Computed values

OH-terminated α-cristobalite SiO2(101) with 4.9 single Si-OH groups per nm², band of the bend of OH bonded to Si (the higher in wavenumber of 2 such; one mode per cell) at the reacting site before the step O-Ru(C5H5)* + H2O + H2O → O-Ru(OH)* + CpH + H2O (earlier: RuCp2 binds at O-H and loses Cp as CpH), 1.6 nm² surface cell by r2SCAN+rVV10 (remark: such values missed their lab check in r2SCAN+rVV10) => harm. freq. 1047 cm⁻¹
hydroxyl-terminated monoclinic HfO2(-111) with 2.3 terminal and 2.3 bridged OH per nm², loss peak (mostly the O-H stretch of OH bonded to Hf) in the infrared difference spectrum (after less before, reacting groups only, field normal to the surface, 20 cm-1 line width) of the step O-H* + Ru(EtCp)(dmpd) → O-Ru(EtCp)* + Hdmpd (dmpd = 2,4-dimethylpentadienyl), 1.3 nm² surface cell by r2SCAN+rVV10 (remark: such values missed their lab check in r2SCAN+rVV10; the product may have lower forms) => harm. freq. 3809 cm⁻¹